First-principles data

Compound & Space group & Method & Real part of the dielectric function at 633 nm & ε$_{2}$ at 633 nm \\
\hline
Au6Zn2In & C2/m & r2SCAN & -16 & 16 \\
PtTa$_{3}$N & P2$_{1}$/m & r2SCAN & 3.7 & 20 \\
AuAgF & P3m1 & r2SCAN & 4.1 & 6.3 \\
Sn$_{2}$Au$_{5}$Ag$_{5}$ & C2/m & r2SCAN & -19 & 14 \\
In$_{2}$CuSc$_{6}$ & P$\bar{6}$2m & r2SCAN & -2.3 & 15 \\
Al$_{18}$Ti$_{2}$Mg$_{3}$ & Fd$\bar{3}$m & r2SCAN & -12 & 33 \\
Sn$_{2}$PdSr$_{2}$ & C2/m & r2SCAN & 2.5 & 16 \\
Sc$_{6}$MgTe$_{8}$ & Fm$\bar{3}$m & r2SCAN+rVV10 & 8.1 & 2.8 \\
Rh$_{3}$ScGe$_{2}$ & P6$_{3}$/mmc & r2SCAN & 2.3 & 16 \\
In$_{2}$Au$_{6}$Ti & C2/m & r2SCAN & -9.2 & 31 \\
NiBa$_{2}$P$_{2}$ & C2/m & r2SCAN+rVV10 & 5.0 & 8.5 \\
Er$_{4}$NiGa$_{12}$ & #229 & r2SCAN & -5.3 & 33 \\
SnVTa & I4mm & r2SCAN & 5.6 & 25 \\
RuScAs & P$\bar{6}$2m & r2SCAN & 9.0 & 19 \\
Zr3GaP & Cmcm & r2SCAN & 0.88 & 17 \\
Al$_{2}$Ag$_{5}$La & Immm & r2SCAN & -13 & 11 \\
Sc$_{5}$AsSe$_{4}$ & Immm & r2SCAN & -0.54 & 2.6 \\
SnLa$_{2}$Ca & P4/mmm & r2SCAN & -2.7 & 15 \\
AlAg$_{3}$Mg$_{2}$ & Cmmm & r2SCAN & -6.4 & 26 \\
Ir$_{2}$Li$_{6}$Ge & R$\bar{3}$m & r2SCAN & -1.1 & 19 \\
Sn$_{6}$RhBa$_{2}$ & P$\bar{3}$m1 & r2SCAN & -1.7 & 22 \\
Ca2Zn2Ga & Immm & r2SCAN & -12 & 19 \\
AlMoZr & Amm2 & r2SCAN & -3.8 & 26 \\
BaMgAu5Si2 & P4/mmm & r2SCAN & -9.5 & 16 \\
GaNbTa$_{6}$ & Pm$\bar{3}$ & r2SCAN & -6.0 & 25 \\
W$_{3}$Nb$_{2}$Ta$_{3}$ & Immm & r2SCAN & -1.7 & 22 \\
CoZrSc$_{2}$ & Pnma & r2SCAN & 0.93 & 24 \\
SnY$_{6}$Se$_{2}$S$_{3}$ & C2/m & r2SCAN & -0.60 & 7.4 \\
Ag$_{2}$Pd$_{5}$La$_{5}$ & C2/m & r2SCAN & -0.90 & 14 \\
LaNiAuAl2 & P4/nmm & r2SCAN & -4.0 & 14 \\
GaInPd$_{2}$ & P2$_{1}$ & r2SCAN & -4.6 & 29 \\
Nb$_{3}$HfMg$_{2}$N$_{6}$ & C2/m & r2SCAN & -4.0 & 9.5 \\